Simulation summary

PBE+D3(BJ) run on α-cristobalite GeO2 (P41212) finished: energy relative to the P6222 structure = -72.84 meV/atom
MACE-MPA-0 (machine-learned potential) run on rutile SnO2 (P42/mnm) finished: energy relative to the P6222 structure = -388.3 meV/atom
PBE+D3(BJ) run on α-quartz SiO2 finished: energy relative to the P6222 structure = -12.51 meV/atom
DFT-r2SCAN run on CO2 (P42/mnm) finished: energy relative to the P6222 structure = 815.2 meV/atom
WC run on WSi2 (P6/mmm) (remark: doubtful: it includes the strain energy of another functional's geometry) finished: energy relative to the P6222 structure = 619.1 meV/atom
EAM (force field) run on Mg2Ni (Fm-3m) finished: energy relative to the P6222 structure = 285.2 meV/atom
PW91 run on TaSi2 (Fm-3m) (remark: doubtful: it includes the strain energy of another functional's geometry) finished: energy relative to the P6222 structure = 865.7 meV/atom